Calculations on Hf0.5Zr0.5O2 (polar orthorhombic Pca2₁) doped with Sc on 12.5% of the cation sublattice and charge-balanced by vacancies on 3.12% of O sites (biaxially strained (+2%) (001) film, single Hf14Zr14Sc4O62 SQS, coherent polarization reversal, O-crossing path through Pbcm (cation planes traversed)) with DFT-PBEsol (remark: not checked against measurements) yield an energy of the switched state relative to the initial state, with the dopant sites unchanged of 11.9 meV per formula unit and a half of the polarisation reversal 2P_s along the c-axis of 75.3 μC/cm2.